formula & space group & system & method & result \\
\hline
ZrMnIn$_2$Te$_4$ & I-42m & - & GGA-PBEsol & magnetic moment per atom 0.00 μ_B/atom \\
MoTi2Se6 & C2/m & on the lattice of MoSn2Se6 & rev-vdW-DF2 & magnetic moment per atom 0.22 μ_B/atom \\
hafnium silicate & F-43m & - & GGA-PBEsol & calculated lowest direct band-gap energy E$_{dir}$ 4.907 eV \\
CuCoW$_8$Si$_2$ & P422 & - & revPBE & magnetic moment per atom 0.04 μ_B/atom \\